rev-vdW-DF2//r2SCAN+rVV10 gives a neutral Se atom on Ge's site in Ge(110):Cl (slab model with a 1.36 nm² lateral cell) (remark: r2SCAN+rVV10 missed its lab check; includes a rearrangement of the surface; includes the strain of a crowded layer) an E(layer 3) − E(layer 6) of -0.55 eV.